Calculated properties

| Formula | System | Method | Remark | d_min(Al–N) [angstrom] | Maximum bond distance r_max(Al–N) [angstrom] | Aluminum–carbon bond distance to the adsorbate [angstrom] |
|---|---|---|---|---|---|---|
| clean AlN(101̄0) surface | surface Al atom (bonded to 3 N, and to C of the adsorbate; 0.2 Å above the adsorbate-free surface's top heavy atom) beside reacted SiMe3(NMe2) (split into C4H12NSi (on Al and N) and CH3 (on Al)), coverage = 1.08/nm2 | r2SCAN+rVV10 | other products may be lower | 1.90 | 2.00 | 1.99 |